1. monoclinic ordered Cd2SnSe1.5S2.5 (Pm, No. 6): HSE06 hybrid DFT energy of mixing from Cd2SnSe4 and Cd2SnS4 in the I-42m structure 2.157 meV/atom